Calculated properties

fluorite CdF2 (Fm-3m, no. 225) by DFT-r2SCAN => bulk modulus 113 GPa [experiment: bulk modulus = 105.4 GPa (adiabatic)]
SrAgNiAs2 (I-4m2) by DFT-PBEsol => bulk modulus 81 GPa